DFT results

SevenNet-l3i5 (machine-learned potential) predicts that trigonal Cu₇Ag₂ in P-31m has a formation enthalpy of 0.08 eV atom⁻¹.
SevenNet-l3i5 (machine-learned potential) gives orthorhombic AgSbTe in Pnma a formation enthalpy of -0.06 eV atom⁻¹.
MS-PBEl gives tetragonal AlCo₂AgTe₄ in I-42m (remark: not the ground state; doubtful: it includes the strain energy of another functional's geometry) a formation enthalpy of 0.01 eV atom⁻¹.
DFT (LDA) gives trigonal Bi₂Ti₃ScP₂ in P-3m1 (ordered, space group P3m1, 2% unlike pairs) (remark: doubtful: it includes the strain energy of another functional's geometry) a formation enthalpy of -0.95 eV atom⁻¹.
DFT-PBEsol predicts that RbHf2Cl6 in P-31m has a formation enthalpy of -1.64 eV atom⁻¹.
r2SCAN+rVV10 predicts that rhombohedral SnZnS₃ in R-3 (remark: doubtful: it includes the strain energy of another functional's geometry) has a formation enthalpy of -0.66 eV atom⁻¹.
N12 predicts that monoclinic Au₃Ag₂MgSr in C2 has a formation enthalpy of -0.35 eV atom⁻¹.
AM05 gives SrPbHf2O6 in Imm2 (remark: doubtful: it includes the strain energy of another functional's geometry) a formation enthalpy of -3.03 eV atom⁻¹.
DFT (r2SCAN) gives Ti2SiMoC4 in P3m1 a formation enthalpy of -0.11 eV atom⁻¹.
DFT (LDA) gives monoclinic Ni₃Au₇ in C2/m (remark: doubtful: it includes the strain energy of another functional's geometry) a formation enthalpy of 0.13 eV atom⁻¹.
SCAN+rVV10 gives tetragonal Pt₂MnTi in P4/mmm (remark: doubtful) a formation enthalpy of -1.03 eV atom⁻¹.
DFT (LDA) predicts that MnGeSe4 in C2/m (spins ferromagnetic) (remark: doubtful: it includes the strain energy of another functional's geometry) has a formation enthalpy of -0.23 eV atom⁻¹.
PET-OMat-S (machine-learned potential) predicts that tetragonal Fe₄W in I4/m has a formation enthalpy of 0.11 eV atom⁻¹.
hybrid DFT (HSE06) gives orthorhombic Ni₂PtCo₂Cu₃ in Fmmm (remark: doubtful: it relaxed to a cell whose proportions differ from the given one's by over 8%) a formation enthalpy of -0.16 eV atom⁻¹.
OFR2 predicts that tetragonal PtCo₃Y₄ in P4/mmm (remark: doubtful: it includes the strain energy of another functional's geometry) has a formation enthalpy of -0.40 eV atom⁻¹.
PET-OMat-S (machine-learned potential) predicts that Co4PdAl5 in P4/mmm has a formation enthalpy of -0.65 eV atom⁻¹.